A neutral In monovacancy (V_In) (site 2 of 2) in In₂GaAl₂P₅ [Cm] (30-atom cell, μ_i = μ_i(pure element)) was studied in PBEsol+D3 (remark: doubtful: it includes the strain energy of another functional's geometry), where its formation energy E_f equals 4.00 eV.

A neutral Mn monovacancy (V_Mn) in C1b AuMnSn (24-atom cell, μ_i = μ_i(pure element)) was studied in PBE, where its formation energy E_f equals 0.42 eV.

A neutral Fe antisite on the As site (Fe_As) in Li₂Fe₂PAs [P4mm] (24-atom cell, μ_i = μ_i(pure element)) was studied in PBEsol, where its formation energy E_f equals 3.54 eV.

A neutral Se monovacancy (V_Se) (site 2 of 2) in Hg₆SSe₂Te₃ [P3m1] (36-atom cell, μ_i = μ_i(pure element)) was studied in SevenNet-0 (machine-learned potential), where its formation energy E_f equals 0.89 eV.

Within PBE, a neutral Ti vacancy in TiZr2N3 [P-3m1] (24-atom cell, from the pure elements) is found to have a formation energy E_f of 3.33 eV.

Within PET-OMat-S (machine-learned potential), a neutral Ti antisite on the Mo site (Ti_Mo) in TiMoN₂ [P6̄m2] (36-atom cell, μ_i = μ_i(pure element)) is found to have a formation energy E_f of -2.51 eV.

Within PBE, a neutral Al monovacancy (V_Al) (site 1 of 3) in InAl₃O₆ [R3] (40-atom cell, μ_i = μ_i(pure element)) is found to have a formation energy E_f of 11.21 eV.

Within PBE, a neutral P monovacancy (V_P) in wurtzite gallium monophosphide [P6₃mc] (-1.5% biaxial (0001) strain, 36-atom supercell, P-rich conditions) is found to have a formation energy E_f of 3.17 eV.

A neutral Ga-on-Cu antisite in CuZn2GaS4 [I-42m] (32-atom cell, from the pure elements) was studied in AM05 (remark: doubtful: it includes the strain energy of another functional's geometry), where its formation energy E_f equals 1.82 eV.

A neutral Si vacancy (site 1 of 9) in Si3C [P3m1] (36-atom cell, C-rich) was studied in PBEsol (remark: doubtful: it includes the strain energy of another functional's geometry), where its formation energy E_f equals 3.36 eV.

Within AM05, neutral H at an interstitial site (Hᵢ) in gray arsenic [R3̄m] (32-atom cell, μ_i = μ_i(pure element)) (remark: doubtful: it includes the strain energy of another functional's geometry) is found to have a formation energy E_f of 0.90 eV.

A neutral Mo antisite on the S site (Mo_S) (site 2 of 2) in 3R-molybdenum(IV) sulfide [R3m] (-1% biaxial (0001) strain, 36-atom supercell, Mo-rich conditions) was studied in PET-OMat-S (machine-learned potential) (remark: doubtful: it includes the strain energy of another functional's geometry), where its formation energy E_f equals 3.02 eV.

A neutral Pd vacancy in delafossite PdCoO2 [R-3m] (28-atom cell, from the pure elements) was studied in PBE (remark: doubtful: it includes the strain energy of another functional's geometry), where its formation energy E_f equals 1.14 eV.

A neutral Si antisite on the Ge site (Si_Ge) (next to 4 Si) in SnSi₂Ge₃ [P3m1] (24-atom cell, μ_i = μ_i(pure element)) was studied in PET-OMAD-S (machine-learned potential), where its formation energy E_f equals 0.05 eV.

A neutral As monovacancy (V_As) (site 4 of 4) in GaAl₄As₄Sb [Cm] (30-atom cell, μ_i = μ_i(pure element)) was studied in PBEsol+D3 (remark: doubtful: it includes the strain energy of another functional's geometry), where its formation energy E_f equals 3.75 eV.

The neutral C self-interstitial (Cᵢ) in rock-salt titanium(IV) carbide (supercell of 32 atoms, under titanium-rich conditions) was studied in MACE-MPA-0 (machine-learned potential), where its formation energy E_f equals 5.06 eV.

Within PET-OMAD-S (machine-learned potential), a neutral W vacancy (site 3 of 3) in W3MoN4 [P3m1] (32-atom cell, from the pure elements) is found to have a formation energy E_f of 2.13 eV.

Within r²SCAN, a neutral Sb monovacancy (V_Sb) in rosiaite-type lead metaantimonate (27-atom cell, μ_i = μ_i(pure element)) is found to have a formation energy E_f of 12.55 eV.

Within PBE, a neutral O vacancy (3-fold site) in BaPbZr2O6 [Amm2] (30-atom cell, from the pure elements) (remark: doubtful: it includes the strain energy of another functional's geometry) is found to have a formation energy E_f of 4.88 eV.

A neutral monovacancy (V_Ge) (site 2 of 2) in 4H-germanium [P6₃/mmc] (72-atom cell, μ_i = μ_i(pure element)) was studied in r²SCAN+rVV10 (remark: doubtful: it includes the strain energy of another functional's geometry), where its formation energy E_f equals 2.58 eV.

Neutral H at an interstitial site (Hᵢ) in RbThCuS₃ [Cmcm] (36-atom cell, μ_i = μ_i(pure element)) was studied in r²SCAN, where its formation energy E_f equals 1.93 eV.

A neutral Nb vacancy in VNbSe4 [P-6m2] (24-atom cell, from the pure elements) was studied in MACE-MPA-0 (machine-learned potential) (remark: doubtful: it includes the strain energy of another functional's geometry), where its formation energy E_f equals 3.96 eV.

Within PET-OMat-S (machine-learned potential), a neutral N monovacancy (V_N) (next to 2 Nb, 3 W and 1 Zr) in ZrNbW₂N₄ [Pmm2] (32-atom cell, μ_i = μ_i(pure element)) is found to have a formation energy E_f of 1.16 eV.

A neutral Si antisite on the Ge site (Si_Ge) in Si₄GeC₃ [P4̄3m] (32-atom cell, μ_i = μ_i(pure element)) was studied in PET-MAD-S 1.6 (machine-learned potential), where its formation energy E_f equals -0.22 eV.

Within LDA, neutral Cu at an interstitial site (Cuᵢ) in Sr₂CaF₆ [P3̄m1] (36-atom cell, μ_i = μ_i(pure element)) is found to have a formation energy E_f of 4.99 eV.

A neutral C interstitial in Ba3Ca [P63/mmc] (24-atom cell, Ca-rich) was studied in PBE, where its formation energy E_f equals 1.24 eV.

A neutral Si monovacancy (V_Si) (next to 5 Pd and 4 Pt) in PtPdSi [Amm2] (36-atom cell, μ_i = μ_i(pure element)) was studied in PBEsol, where its formation energy E_f equals 2.89 eV.

A neutral O monovacancy (V_O) (site 2 of 3) in aluminium oxide (Al₂O₃) [R3m] (supercell of 35 atoms, under oxygen-rich conditions) was studied in MACE-MPA-0 (machine-learned potential), where its formation energy E_f equals 7.37 eV.

Within LDA, a neutral S monovacancy (V_S) (site 3 of 4) in Mg₆ZnS₇ [R3̄m] (42-atom cell, μ_i = μ_i(pure element)) (remark: doubtful: it includes the strain energy of another functional's geometry) is found to have a formation energy E_f of 4.51 eV.

A neutral Zr monovacancy (V_Zr) in Hf₂ZrC₃ [P3̄m1] (24-atom cell, μ_i = μ_i(pure element)) was studied in PBEsol, where its formation energy E_f equals 9.61 eV.

A neutral Ti monovacancy (V_Ti) (site 2 of 2) in HfZrTi₂S₈ [P3m1] (36-atom cell, μ_i = μ_i(pure element)) was studied in PBE+D3(BJ), where its formation energy E_f equals 5.62 eV.

Neutral Cu at an interstitial site (Cuᵢ) in tungstic oxide (WO₃) [Cmmm] (+0.75% biaxial (110) strain, 32-atom supercell, W-rich conditions) was studied in PBEsol (remark: doubtful), where its formation energy E_f equals 0.80 eV.